* MnNi<sub>3</sub>S<sub>4</sub> in P-43m: PBEsol+SOC DOS within ~0.2 eV of E<sub>F</sub> 0.498 states/eV per atom
* PbPt<sub>2</sub>S<sub>3</sub>Se<sub>3</sub> in Cm: LDA DOS within ~0.2 eV of E<sub>F</sub> 0.112 states/eV per atom
* Ag<sub>2</sub>Te<sub>2</sub>Se in C2/m, ε<sub>biax</sub> = -4.5% in the (001) plane: LAK DOS within ~0.2 eV of E<sub>F</sub> 0.448 states/eV per atom
* Ta2Ru5Co in P4/mmm, +3% biaxial strain in the (100) plane: LDA DOS within ~0.2 eV of E<sub>F</sub> 1.201 states/eV per atom
* CrRh<sub>4</sub>NiAl<sub>2</sub> in P4/mmm: r²SCAN DOS within ~0.2 eV of E<sub>F</sub> 0.875 states/eV per atom, spin polarization near E<sub>F</sub> -6.69 %, highest spin magnetic moment among all atomic sites 2.837 Bohr magnetons
* ScBi<sub>2</sub>S<sub>4</sub> in R-3m, in the ScBi<sub>2</sub>Se<sub>4</sub> lattice: r²SCAN (remark: doubtful: a control may not isolate what it is meant to, or may not be quite as described) DOS within ~0.2 eV of E<sub>F</sub> 0.719 states/eV per atom
* TaIr<sub>2</sub>Co in Amm2, in the MoIr<sub>2</sub>Co lattice: PBEsol DOS within ~0.2 eV of E<sub>F</sub> 0.554 states/eV per atom, polycrystalline shear modulus in the Voigt-Reuss-Hill approximation 193.9 GPa, Young's modulus (Voigt–Reuss–Hill average) 496.7 GPa, Poisson's ratio ν<sub>H</sub> in the Hill approximation 0.281, isotropic aggregate V<sub>P</sub> 5.723 km/s, transverse acoustic velocity v<sub>T</sub> in polycrystalline form 3.159 km/s
* Ni<sub>2</sub>In in Cmcm, [100] axis strained uniaxially by +1.5%: r²SCAN DOS within ~0.2 eV of E<sub>F</sub> 0.687 states/eV per atom, energy relative to the unstrained structure 0.457 meV atom⁻¹, uniaxial tensile stress (negative in compression) 0.823 GPa
* TaCu<sub>2</sub>Al<sub>5</sub> in I4/mmm, at 6 GPa: WC DOS within ~0.2 eV of E<sub>F</sub> 0.368 states/eV per atom
* Ag<sub>5</sub>Pd<sub>3</sub>Al in Imm2, ε<sub>biax</sub> = -1.2% in the (010) plane: PBEsol DOS within ~0.2 eV of E<sub>F</sub> 0.293 states/eV per atom, energy relative to the unstrained structure 2.964 meV atom⁻¹, avg. in-plane stress (+ = tension) -2.330 GPa
* Ti in P6/mmm, +3.6% shear, axes [11-20] and [1-100]: r²SCAN DOS within ~0.2 eV of E<sub>F</sub> 0.852 states/eV per atom, Fermi velocity averaged over the Fermi surface 2.193 10⁵ m/s, energy relative to the unstrained structure 4.454 meV atom⁻¹, tangential stress 2.285 GPa
* CaMgNiGa<sub>2</sub> in P4/mmm: OFR2 DOS within ~0.2 eV of E<sub>F</sub> 0.478 states/eV per atom
* Ti<sub>5</sub>In in Cmmm: mBEEF DOS within ~0.2 eV of E<sub>F</sub> 1.310 states/eV per atom
* Mn<sub>4</sub>CuC<sub>2</sub>As in P-6m2, in the Mn<sub>4</sub>AuC<sub>2</sub>As lattice: HISS DOS within ~0.2 eV of E<sub>F</sub> 0.322 states/eV per atom, spin polarization near E<sub>F</sub> 15.21 %, highest spin magnetic moment among all atomic sites 4.008 Bohr magnetons
* L12 VRh<sub>3</sub>, ε<sub>biax</sub> = -1.6% in the (001) plane: MS-PBEl (remark: doubtful: the average over energy may be far from the value at the Fermi level itself, and can even change the other way) DOS within ~0.2 eV of E<sub>F</sub> 0.504 states/eV per atom
* MgSc<sub>3</sub>S in Cmcm: r²SCAN DOS within ~0.2 eV of E<sub>F</sub> 0.802 states/eV per atom